Q: What does LDA give for a Pb substitutional on In (Pb_{In}) (site 2 of 2) in AlIn₃As₂Sb₂ (space group Amm2) (1 in every 12 substituted)?
A: The calculated occupied-unoccupied gap is 0.000 eV.

Q: What does vdW-DF-C09 give for a Mg substitutional on Al (Mg_{Al}) in D019 trititanium aluminide (1 in every 6 substituted)?
A: The calculated occupied-unoccupied gap is 0.000 eV.

Q: What does SG4 give for Cd₃SSeTe (space group P6₃mc)?
A: The calculated occupied-unoccupied gap is 0.058 eV.

Task: estimate the optB86b-vdW result for a Bi substitutional on Se (Bi_{Se}) (site 7 of 7) in a sheet of Sn₄SSe₇ (1 in every 21 substituted).
Answer: calculated occupied-unoccupied gap 0.000 eV

Task: estimate the r2SCAN result for a Pd substitutional on Cu (Pd_{Cu}) in stannite-type copper cadmium tin selenide (1 in every 8 substituted).
Answer: calculated occupied-unoccupied gap 0.000 eV

Task: estimate the r2SCAN result for a Ta substitutional on Cu (Ta_{Cu}) in ilmenite-type VCuO₃ (space group R-3) (1 in every 8 substituted).
Answer: calculated occupied-unoccupied gap 0.037 eV

Task: estimate the LDA result for a neutral O vacancy (5-fold site) in Li3BiO4 (space group P2/c) (32-atom cell).
Answer: calculated occupied-unoccupied gap 0.777 eV

Q: What does HSE06 give for an I substitutional on Se (I_{Se}) in HfSe (space group I4₁md) (1 in every 18 substituted)?
A: The calculated occupied-unoccupied gap is 0.000 eV.

Task: estimate the AM05 result for chalcopyrite-ordered Ga₂AsSb.
Answer: calculated occupied-unoccupied gap 0.124 eV

Q: What does HSE06 give for In2ZrSe3 (space group P21/m)?
A: The calculated occupied-unoccupied gap is 0.196 eV.

Task: estimate the mBEEF result for a Sb substitutional on Ir (Sb_{Ir}) in CoSb2-type iridium pernitride (1 in every 16 substituted).
Answer: calculated occupied-unoccupied gap 0.170 eV

Q: What does r2SCAN give for a Sn substitutional on Ge (Sn_{Ge}) in B20 RuGe (12.5% Sn-doped)?
A: The calculated occupied-unoccupied gap is 0.140 eV.

Q: What does r2SCAN+D3(BJ)-ATM+SOC give for the neutral Sb vacancy (V_{Sb}) (next to 4 Ga) in AlGaSb₂ (space group P-4m2) (supercell size: 48 atoms)?
A: The calculated occupied-unoccupied gap is 0.000 eV.

Task: estimate the r2SCAN result for Sn₇Ge₉ (space group Cm).
Answer: calculated occupied-unoccupied gap 0.000 eV

Task: estimate the BLYP+D3 result for a Pb substitutional on Sn (Pb_{Sn}) (site 1 of 2) in Sn₂HgMgAs₄ (space group I-4) (1 in every 8 substituted).
Answer: calculated occupied-unoccupied gap 0.000 eV

Q: What does HSE06 give for a Sn substitutional on Sb (Sn_{Sb}) (8-fold site) in InNaSb (space group P1) (1 in every 12 substituted)?
A: The calculated occupied-unoccupied gap is 0.000 eV.

Q: What does PBEsol give for an Au substitutional on Zn (Au_{Zn}) in SnZnCuAgTe₄ (space group I-4) (1 in every 5 substituted)?
A: The calculated occupied-unoccupied gap is 0.000 eV.

Task: estimate the optB86b-vdW result for the neutral O vacancy (V_{O}) (4-fold site) in PdCaO₃ (space group Cmcm) (supercell size: 30 atoms).
Answer: calculated occupied-unoccupied gap 0.149 eV

Task: estimate the PBEsol result for Hf substituting for La (site 1 of 2) in La4MnOSe6 (space group P63mc) (1 in 8) (remark: doubtful).
Answer: calculated occupied-unoccupied gap 0.083 eV

Task: estimate the HSE06 result for an In substitutional on Sn (In_{Sn}) (site 2 of 3) in Sn₃Pb₃SSe₅ (space group P3m1) (1 in every 12 substituted).
Answer: calculated occupied-unoccupied gap 0.000 eV

Task: estimate the PBEsol result for the neutral Te vacancy (V_{Te}) (site 3 of 3) in SnGe₄S₂Te₃ (space group Cm) (supercell size: 30 atoms).
Answer: calculated occupied-unoccupied gap 0.000 eV and calculated widest gap in the density of states around EF 0.265 eV

Task: estimate the HSE06 result for a Bi substitutional on Te (Bi_{Te}) (site 1 of 6) in scandium(III) telluride (space group P-1) (1 in every 24 substituted).
Answer: calculated occupied-unoccupied gap 0.000 eV

Task: estimate the r2SCAN50 result for a neutral H vacancy (10-fold site) in NaCaLuH6 (space group P-6) (27-atom cell).
Answer: calculated occupied-unoccupied gap 3.648 eV, net spin magnetisation per cell 1 μ_B and highest spin moment of any atom 0.054 μ_B

Task: estimate the r2SCAN+rVV10 result for a neutral Se-on-Pb antisite defect (Se_{Pb}) (next to 6 Se) in Sn₂Pb₃SSe₄ (space group I4/mmm) (supercell size: 30 atoms).
Answer: calculated occupied-unoccupied gap 0.000 eV